{"compound": "amorphous InGaZnO4 quenched at 270 K/ps", "system": "Zn atom (neighbours O at 1.93, 2.01 and 2.02 Å; H at 1.65 Å; nearest metal Zn at 2.98 Å; 1.65 Å from the defect) at an O vacancy holding one H (charge +1; as H on metal; the missing O was bonded to 1 In and 2 Zn; nearest metals Zn at 1.8 Å, In at 2.2 Å, Zn at 2.3 Å, In at 2.8 Å and Ga at 3.1 Å)", "method": "r2SCAN", "remark": "such values missed their lab check; a learned potential made the glass; includes a lasting rearrangement of the glass", "quadrupole coupling C_Q of ⁶⁷Zn [MHz]": -13.6, "field-gradient asymmetry η": 0.67}